Simulation summary

Within r²SCAN, a (112̄0)-oriented CaLaAl surface [P6₃/mmc] is found to have a surface energy of 0.95 J/m².